Calculations on Zr substituting for Zn (Zr_Zn) in ZnInGaO4 [#160] (ordered model, q = +2) with HSE06 hybrid DFT (remark: its small supercell probably lowers the symmetry) yield a minimum principal value of the onsite force-constant tensor Φ_ii of the zirconium atom of 28.4 eV/Å², a Zr self-force constant in the principal direction of intermediate stiffness of 30.6 eV/Å² and a maximum principal value of the onsite force-constant tensor Φ_ii of the zirconium atom of 30.6 eV/Å².
Calculations on Zr substituting for Ga (Zr_Ga) in zinc-blende GaAs [#216] (net charge +1 e) with r2SCAN meta-GGA yield a diagonal element of the isotropic on-site force-constant matrix of Zr of 13.0 eV/Å².
With r2SCAN meta-GGA, we obtain for Zr on In's site in zinc-blende InP [F-43m] (charge +1) a diagonal element of the isotropic on-site force-constant matrix of Zr of 12.9 eV/Å².
Calculations on Zr substituting for Ga (Zr_Ga) in 3C-GaP (net charge +1 e) with r2SCAN meta-GGA yield a diagonal element of the isotropic on-site force-constant matrix of Zr of 14.2 eV/Å².
With r2SCAN meta-GGA, we obtain for Zr substituting for Al (Zr_Al) in zinc-blende AlAs (net charge +1 e) a diagonal element of the isotropic on-site force-constant matrix of Zr of 13.1 eV/Å².
With HSE06 hybrid DFT, we obtain for Zr substituting for Ge (Zr_Ge) in zinc-blende Ge0.5Si0.5 (ordered approximant, charge state 0, Zr in its relaxed off-site position) (remark: from a small supercell, whose images affect the defect strongly) a minimum principal value of the onsite force-constant tensor Φ_ii of the zirconium atom of 5.8 eV/Å², a Zr self-force constant in the principal direction of intermediate stiffness of 16.2 eV/Å² and a maximum principal value of the onsite force-constant tensor Φ_ii of the zirconium atom of 16.2 eV/Å².
With HSE06 hybrid DFT, we obtain for Zr substituting for B (Zr_B) in cubic BAs [#216] (q = +1, Zr displaced from the lattice site after relaxation) (remark: from a small supercell, whose images affect the defect strongly) a minimum principal value of the onsite force-constant tensor Φ_ii of the zirconium atom of 8.0 eV/Å², a Zr self-force constant in the principal direction of intermediate stiffness of 26.4 eV/Å² and a maximum principal value of the onsite force-constant tensor Φ_ii of the zirconium atom of 26.4 eV/Å².